Computed values

HISS predicts that Ru on Cd's site in zinc-blende CdTe (F-43m) (net spin 0 μB at charge +2 and 1 μB at charge +1) (remark: this method missed its lab check) has a trap level Et − Ev (+2/+1) of 0.11 eV and a trap depth Ec − Et (+2/+1) of 1.74 eV.
DFT (PBEsol) predicts that random substitution of nitrogen by sulfur in NZr (Fm-3m) (c = 2.9/100 per lattice site, or 6% relative to N sites only) has a N(EF) of 0.33 states/(eV atom).
HSE06 hybrid DFT gives a single oxygen vacancy flanked by 2 N that substitute for 2 O, near the interface of amorphous ZrO₂ on amorphous Al₂O₃ (0.1 Å deep in a-Al₂O₃, measured from interface 1) (remark: one site in one model; the defect moves or rebonds away from this site; this method missed its lab check) a Fermi contact coupling of 14N at the atom carrying the most spin, charge state +1 of 26.0 MHz.
r2SCAN+rVV10 gives a Nb dopant on a Pb site (Nb_{Pb}) in clausthalite (PbSe) (remark: the spin is unsure) a number of unpaired electrons per defect of charge +3 of 0.0, a number of unpaired electrons per defect of charge +2 of 1 and a local magnetic moment on the Nb atom in charge state +2, within its PAW sphere of 0.82 μ_B.
HSE06 on r2SCAN geometries gives an O atom (bonded to 2 In, 1 Ga and 1 Zn; 3.43 Å from the defect) at an O vacancy holding two H (charge +2; as one H on metal and a hydroxyl; the missing O was bonded to 2 In and 1 Ga; nearest metals Ga at 1.8 Å, In at 2.1 Å, In at 2.5 Å, Ga at 2.9 Å and Zn at 3.1 Å) in amorphous In-Ga-Zn oxide (In:Ga:Zn = 2:3:1) (remark: such values missed their lab check; a learned potential made the glass) an electric quadrupole coupling constant C_Q of the O-17 nucleus of 2.37 MHz.
CCSD(T) with measured sublimation enthalpies and rev-vdW-DF2's formation energy of the solid gives the deposition of TiSi₂(s) from Ti(C₆H₆)₂(g) and 2 SiH₃Cl(g), releasing 2 C₆H₆(g), 2 H₂(g) and 2 HCl(g) a 298 K reaction enthalpy of -0.56 eV.
HSE06 hybrid DFT predicts that the O-Te pair (O_{As}–Te_{As}) in zinc blende AsGa (charge +1, spin 1/2, about C1 symmetry, nucleus: Ga with 4 As at 2.45 Å, 4.05 Å from the atom with the most spin, the higher in isotropic coupling's size of 2 such) (remark: this charge is never the stable one; the isotropic part lacks core polarization) has a gallium-69 contact hyperfine constant of 122 MHz and an anisotropic part (A∥ − a_iso)/2 of the ⁶⁹Ga hyperfine interaction of 5.62 MHz.
PBEsol on HSE06 geometries predicts that an O vacancy (charge +2; 0.7 Å into the monoclinic HfO2 from the interface; nearest its centre are O at 2.1 Å, Hf at 2.1 Å and Hf at 2.2 Å) in a stack of monoclinic HfO₂(001)/amorphous SiO₂ stack (remark: atoms' shifts narrowly missed their lab check; one small model of the interface) has a defect-induced O 1s BE shift in the initial-state approximation (one atom, 2.1 Å from the defect center) of 1.35 eV, a defect-induced Hf 4f BE shift in the initial-state approximation (one atom, 2.1 Å from the defect center) of 1.14 eV, a defect-induced Hf 4f BE shift in the initial-state approximation (one atom, 2.2 Å from the defect center) of 1.21 eV, a defect-induced O 1s BE shift in the initial-state approximation (one atom, 2.3 Å from the defect center) of 0.97 eV, a defect-induced O 1s BE shift in the initial-state approximation (one atom, 2.5 Å from the defect center) of 0.82 eV and a change in O 1s binding energy on introducing the defect (initial-state model, single-atom value, 3rd highest among 3 kinds of site 2.6 Å from the defect centre) of 0.72 eV.
LDA on r2SCAN+rVV10 geometries gives the Pt(111)/wz-Al₀.₆₇Sc₀.₃₃N(0001)/Pt(111) heterostructure under short-circuit conditions (8 cation planes, zigzag-chain ordering, coherently strained fcc Pt, abrupt single-domain, Ru-substituted first electrode plane at the top interface, P away from the top interface) (remark: not checked against measurements; an electrode reconstructed) a shift of the top interface's electron barrier from the unmodified interface's of -0.23 eV.
DD-PBE0 on HSE06 geometries gives the Al-Fe pair (Al_{Ga}–Fe_{Ga}) in β-Ga₂O₃ (C2/m) (charge 0, spin 5/2, on the Ga site with 6 O at a mean 2.00 Å and the Ga site with 6 O at a mean 2.00 Å, about C1 symmetry, nucleus: O with 2 Ga at 1.87 to 2.01 Å, 1 Al at 2.00 Å and 1 Fe at 2.13 Å, 2.13 Å from the atom with the most spin) a ¹⁷O A_iso of -9.18 MHz, a ¹⁷O anisotropic HFCC A_aniso (A∥ = A_iso + 2A_aniso) of -2.64 MHz, a quadrupolar coupling constant χ of oxygen-17 of -2.68 MHz and a spin density integrated over the atom's Voronoi cell of 0.071 electrons.
TASK on r2SCAN geometries predicts that InP (F-43m) with Hg on 6.25% of the In sites (1.2×10²¹ cm⁻³) (periodic array of neutral dopants, at the undoped r2SCAN+rVV10 lattice, no spin-orbit coupling) (remark: the same calculation in HSE06 missed its lab check) has a theoretical band gap change of the undoped host at the same hole concentration in a jellium background of 0.029 eV, an absorption-edge blueshift for the pristine host with as many holes and a uniform compensating background of 0.529 eV, a Drude effective mass of the pure host with as many valence-band holes on a homogeneous negative background of 0.526 m0 and an unscreened plasma energy of the undoped host at the same hole concentration with a jellium background of 1.79 eV.
PBEsol + Landauer transport gives the (10-15) twin in WC-type WC (remark: the same calculation in r2SCAN missed its lab check on pure metals' clean boundaries; a lower structure may exist) a specific resistance (resistance × area) of 13.8 fΩ m², an average reflection probability R of 78.2 % and an areal Landauer conductance of 0.05664 ×10¹⁵ S/m².
LAK on r2SCAN geometries gives a Ga atom (bonded to 5 O; 3.17 Å from the defect) at interstitial H (charge -1; as H on metal; nearest metals Ga at 1.5 Å, In at 2.3 Å, Ga at 3.2 Å, In at 3.3 Å and Ga at 3.3 Å) in amorphous InGaO_x (In/Ga = 1/1) (remark: such values missed their lab check; a learned potential made the glass; usually not the lowest form at this charge) a ⁷¹Ga C_Q of -19.2 MHz.
rev-vdW-DF2//r2SCAN+rVV10 predicts that the reaction Hf* + F* + Zn(C2H5)2(g) → Hf(C2H5)* + ZnF(C2H5)(g) at a top Hf atom (originally bonded to 6 F) on HfOF₂ (amorphous) (cell area 1.39 nm²) (remark: not checked against measurements; a state may be metastable; one site of one small amorphous model) has a ΔE of ligand uptake of 1.09 eV.
DFT (PBEsol) predicts that monoclinic Hf₀.₅Zr₀.₅O₂ (P21/c) alloyed with Al and P at 6.25% and 6.25% of the metal sites, respectively (stress-free, Hf₁₄Zr₁₄Al₂P₂O₆₄ SQS supercell, one configuration) (remark: a more distorted form of the stress-free monoclinic phase is lower) has an orientationally averaged static dielectric constant, clamped cell of 18.3, a minimum principal static dielectric constant (clamped, constant strain) of 15.8, a middle eigenvalue of the static dielectric tensor at fixed strain of 18.2 and an ε_max^S (static, largest principal value) of 20.9.
r2SCAN meta-GGA gives the V_Ni–Br complex in Al₃Ni₂ (P-3m1) (remark: not checked against measurements; the lowest interstitial has a host atom off its site, which may take a high barrier to reach) a log₁₀(N_vac/N_host) for a trapped Br fraction of 0.5 at T = 100 °C of -20.3, a log₁₀(N_vac/N_host) for a trapped Br fraction of 0.5 at T = 400 °C of -11.1 and a log₁₀(N_vac/N_host) for a trapped Br fraction of 0.5 at T = 800 °C of -6.9.
PBEsol ΔSCF on r2SCAN+rVV10 geometries gives an O atom (bonded to C and Ti, and to Ta of the surface; one of 4 alike) of intact adsorbed Ti(OiPr)4 on clean, distorted cubic TaN(100) surface (surface concentration Γ = 0.65 nm⁻²) (remark: its lab check passed, but had no case like this; the thin slab distorts; the surface is metastable, as it has a lower form; the slab is probably too thin, so it may be 0.4 eV off; the hole is probably overscreened in this small cell) a BE(O 1s) relative to the Fermi edge with single-line experimental calibration of 532.20 eV.
r2SCAN+rVV10 gives the reaction O-H* + TiCp(OMe)3 → O-Ti(C5H5)(OMe)2* + MeOH (first ligand exchange) on anatase TiO₂(001) with a terminal hydroxyl coverage of 4.7 OH/nm² (surface supercell of 1.28 nm²) (remark: this method missed its lab check on barriers; a higher saddle may lie on the way; a lower path may exist) an activation energy from the adsorbed state of 0.67 eV, a ΔETS with reactants at infinite separation as reference of -0.73 eV, a reverse barrier height with respect to the products in their adsorbed state of 0.28 eV and an overall kinetic barrier for reaction and desorption (largest cumulative climb between any state and a later one) of 0.86 eV.
r2SCAN+rVV10 predicts that the reaction C2H4(g) → C2H4* (addition to dangling bonds; one C atom bonds to each site) at the two atoms of one dimer (bare Ge and bare Ge) on otherwise Cl-terminated Ge(001)-(2×1) (surface supercell of 2.56 nm²) has a zero-point correction to Ea from the adsorbed state of -0.02 eV, a ZPE correction to the apparent activation barrier, measured from the separated reactants of 0.06 eV, a zero-point energy correction to the adsorption energy before reaction of 0.08 eV and a ZPE correction to the reaction energy, separated reactants → product of 0.10 eV.
RPBE ΔSCF on r2SCAN+rVV10 geometries gives a Cl atom (bonded to Si and Co of the surface) of reacted TaCl5 (split into Cl3Ta (on Co and Si), Cl (on Si) and Cl (on Co and Si)) on CoSi₂(111) without adsorbates, its outer trilayer consisting of one Co plane between two Si planes (surface concentration Γ = 0.91 nm⁻²) (remark: not checked against measurements; other products may be lower) a ΔEB(Cl 2p3/2) + Φ(adsorbate-free surface), relative to the average over 5 Cl bonded to Ta in gaseous TaCl₅ of -2.05 eV.
rev-vdW-DF2//r2SCAN+rVV10 gives the reaction CoCp2 → Co(C5H5)* + C5H5* (dissociative adsorption) on bare Ru(0001) (1.01 nm² cell) (remark: r2SCAN+rVV10 missed its lab check on barriers; a lower path may exist; its electronic state is in doubt; the saddle may be that of another motion) an activation energy of the reverse reaction of 2.90 eV.
r2SCAN meta-GGA gives F-43m AlP with [Ge_P] = 1.5×10²¹ cm⁻³ (6.25% of P sites) (neutral dopants in a periodic supercell, undoped r2SCAN lattice parameters) (remark: not checked against measurements) an average linear lattice strain if the cell were allowed to relax of 0.340 %, a linear lattice strain per unit dopant concentration of 2.24 Å3 and a theoretical bandgap variation arising from impurity-induced lattice strain alone of 0.018 eV.
HSE06 ΔSCF gives an O atom (bonded to 3 Al at 1.75 to 1.95 Å; 2.4 Å from the defect's centre; 4.5 Å into the amorphous Al2O3 from the other interface) at interstitial H (charge -1; 4.7 Å into the amorphous Al2O3 from the interface) in a stack of non-crystalline HfO₂ layer over a non-crystalline Al₂O₃ underlayer (remark: atoms' shifts narrowly missed their lab check; one small model of the interface) an O 1s XPS peak shift toward higher binding energy from the average position inside the amorphous Al₂O₃ before the defect is introduced of -0.73 eV.
RPBE ΔSCF on r2SCAN+rVV10 geometries gives an O atom (in CO; bonded to C; one of 2 alike) of the adsorbed product of the step Co(C5H5)(CO)* → Co(C5H5)* + CO* (earlier: CoCp(CO)2 dissociates at its bond to CO) on pristine rhodium (111) substrate (surface concentration Γ = 1.01 nm⁻²) (remark: not checked against measurements; may be in another magnetic state; the product may have lower forms) a ΔEB(O 1s) + Φ(adsorbate-free surface), relative to gaseous (C5H5)Co(CO)2, O bonded to C of -3.48 eV.